At the SCAN+rVV10 level, TiIr2Au (P4/mmm) (on the lattice of TiIr2Cu) shows a DOS near EF (about ±0.2 eV) of 0.462 states/eV per atom and a mean Fermi velocity ⟨vF⟩ of 5.087 10⁵ m/s.
At the N12 level, tetragonal ZnLu2La (P4mm) (lattice fixed to that of LaSc2Zn) shows a DOS near EF (about ±0.2 eV) of 1.000 states/eV per atom and a mean Fermi velocity ⟨vF⟩ of 2.986 10⁵ m/s.
At the hybrid DFT (HSE06) level, Pd2GaAl2 (P-3m1) shows a DOS near EF (about ±0.2 eV) of 0.210 states/eV per atom.
At the HSE12 level, tetragonal AgNbTa (P4/nmm) shows a DOS near EF (about ±0.2 eV) of 0.414 states/eV per atom.
At the DFT (r2SCAN) level, hexagonal Cu2Ba (P6/mmm) (lattice fixed to that of BaAu2) shows a DOS near EF (about ±0.2 eV) of 0.374 states/eV per atom and a mean Fermi velocity ⟨vF⟩ of 5.576 10⁵ m/s.
According to DFT (LDA), Ba3Ca (Cmmm) has a DOS near EF (about ±0.2 eV) of 1.220 states/eV per atom.
According to DFT (PBEsol), Nb2WMo3 (Cmm2) has a DOS near EF (about ±0.2 eV) of 0.569 states/eV per atom, a polycrystalline shear modulus in the Voigt-Reuss-Hill approximation of 99.91 GPa, a polycrystalline Young's modulus (Hill) of 264.5 GPa, a Drude plasma energy ħω_p averaged over directions of 6.870 eV, an orientation-averaged ρλ product of 8.120 10⁻¹⁶ Ω m² and a Poisson's ratio (Hill) of 0.324.
According to PBEsol+SOC, ScCo4Au (F-43m) (remark: doubtful) has a DOS near EF (about ±0.2 eV) of 1.339 states/eV per atom.